rubidium thallium technetium chloride RbTlTcCl6 in P-31c by r2SCAN+rVV10 → mean Bader basin volume (Rb) 29.7 Å³, mean Bader basin volume (Tl) 33.6 Å³, mean Bader basin volume (Tc) 12.4 Å³, mean Bader basin volume (Cl) 31.3 Å³